crystal, functional, result
CHC on Al/Ru-terminated RuAl(110), rev-vdW-DF2, nearest-neighbour C_ads–Al_surf distance 1.94 Å; nearest-neighbour C_ads–Ru_surf distance 2.09 Å; intra-adsorbate C–C bond length 1.38 Å; r(C–H) within the adsorbate 1.09 Å
CH3CC on Al-terminated Ni2Al3(10-11), rev-vdW-DF2, "nearest-neighbour C_ads–Al_surf distance 1.94 Å; r_max(C–C), adsorbate-internal bonds 1.50 Å; r(C–H) within the adsorbate 1.10 Å"
CNH on Al-terminated NiAl(100), rev-vdW-DF2, nearest-neighbour C_ads–Al_surf distance 1.96 Å; nearest-neighbour C_ads–Ni_surf distance 2.19 Å; nearest-neighbour N_ads–Al_surf distance 1.96 Å; r(C–N) within the adsorbate 1.49 Å; r(N–H) within the adsorbate 1.02 Å